Calculations on the complex formed by a carbon atom occupying an oxygen lattice site and a tin atom occupying a silicon lattice site (C_O–Sn_Si) in alpha-quartz SiO2 (charge -1, spin 1/2, about C1 symmetry, nucleus: O with 2 Si at 1.60 to 1.61 Å, 2.86 Å from the atom with the most spin) with r2SCAN on HSE06 geometries yield an e²qQ/h for ¹⁷O of -5.52 MHz and a net spin within the atom's Voronoi cell of 0.013 electrons. With r2SCAN on HSE06 geometries, we obtain for the hafnium vacancy (V_Hf) in polar orthorhombic HfO2 (No. 29) (charge -1, spin 1/2, about C1 symmetry, nucleus: O with 4 Hf at 2.14 to 2.29 Å, 2.48 Å from the atom with the most spin) (remark: the state is in doubt; the electron may be partly the host's own) an e²qQ/h for ¹⁷O of -1.21 MHz and a net spin within the atom's Voronoi cell of 0.028 electrons. Calculations on the complex formed by a silicon atom occupying an aluminum lattice site and the aluminum vacancy (Si_Al–V_Al) in sapphire (Al2O3) (charge 0, spin 1, about C1 symmetry, nucleus: O with 3 Al at 1.87 to 1.94 Å, with the most spin, mean of 2 alike) with r2SCAN on HSE06 geometries yield an e²qQ/h for ¹⁷O of -11.4 MHz and a net spin within the atom's Voronoi cell of 0.703 electrons.